With transition-state theory on r²SCAN+rVV10, we obtain for In_1 on Cu(110) (remark: this method missed its lab check on barriers) a k_hop,2 per path, second-easiest direction (T = 25 °C) of 2.0 s⁻¹, a k_hop,2 per path, second-easiest direction (T = 100 °C) of 550 s⁻¹, a k_hop,2 per path, second-easiest direction (T = 250 °C) of 330000 s⁻¹ and a k_hop,2 per path, second-easiest direction (T = 400 °C) of 1.1e+07 s⁻¹.

With transition-state theory on PBEsol with r²SCAN+rVV10's prefactor, we obtain for H_1 on Mo(211) (remark: the same calculation in r2SCAN+rVV10 missed its lab check on barriers) a k_hop,2 per path, second-easiest direction (T = 25 °C) of 5.5e+06 s⁻¹, a k_hop,2 per path, second-easiest direction (T = 100 °C) of 1e+08 s⁻¹, a k_hop,2 per path, second-easiest direction (T = 250 °C) of 2.9e+09 s⁻¹ and a k_hop,2 per path, second-easiest direction (T = 400 °C) of 1.9e+10 s⁻¹.

Calculations on Pb_1 on W(100) with transition-state theory on RPBE with r²SCAN+rVV10's prefactor (remark: the same calculation in r2SCAN+rVV10 missed its lab check on barriers) yield a k_hop,2 per path, second-easiest direction (T = 25 °C) of 0.00083 s⁻¹, a k_hop,2 per path, second-easiest direction (T = 100 °C) of 1.1 s⁻¹, a k_hop,2 per path, second-easiest direction (T = 250 °C) of 4000 s⁻¹ and a k_hop,2 per path, second-easiest direction (T = 400 °C) of 380000 s⁻¹.

With transition-state theory on PBEsol with r²SCAN+rVV10's prefactor, we obtain for a single In adatom on Ge(100)-(2×1):H (1 H per Ge dimer atom) (remark: the same calculation in r2SCAN+rVV10 missed its lab check on barriers) a k_hop,2 per path, second-easiest direction (T = 25 °C) of 91000 s⁻¹, a k_hop,2 per path, second-easiest direction (T = 100 °C) of 2.3e+06 s⁻¹, a k_hop,2 per path, second-easiest direction (T = 250 °C) of 8.8e+07 s⁻¹ and a k_hop,2 per path, second-easiest direction (T = 400 °C) of 6.7e+08 s⁻¹.

Calculations on Ir_1 on Al(110) with transition-state theory on r²SCAN+rVV10 (remark: this method missed its lab check on barriers; the adatom is metastable, as it's lower once it enters or rearranges the surface; the prefactor is assumed, and may be tenfold off) yield a k_hop,2 per path, second-easiest direction (T = 25 °C) of 7.5e-25 s⁻¹, a k_hop,2 per path, second-easiest direction (T = 100 °C) of 2.5e-17 s⁻¹, a k_hop,2 per path, second-easiest direction (T = 250 °C) of 1e-08 s⁻¹ and a k_hop,2 per path, second-easiest direction (T = 400 °C) of 0.00062 s⁻¹.

Calculations on a single Zn adatom on bare β-Mo2N(001) with transition-state theory on r²SCAN+rVV10 with rev-vdW-DF2's prefactor (remark: this method missed its lab check on barriers; the slab's magnetism may be an artefact) yield a k_hop,2 per path, second-easiest direction (T = 25 °C) of 0.011 s⁻¹, a k_hop,2 per path, second-easiest direction (T = 100 °C) of 12 s⁻¹, a k_hop,2 per path, second-easiest direction (T = 250 °C) of 39000 s⁻¹ and a k_hop,2 per path, second-easiest direction (T = 400 °C) of 3.4e+06 s⁻¹.